First-principles data

BiC₂InZr₃ (#10) was studied in DFT-r2SCAN, where its density equals 8.01 g cm⁻³, its E_compound − E_competing phases equals 47 meV atom⁻¹, its cohesive energy Ec equals 6.03 eV atom⁻¹ and its density of states at the Fermi energy equals 0.25 per eV per atom.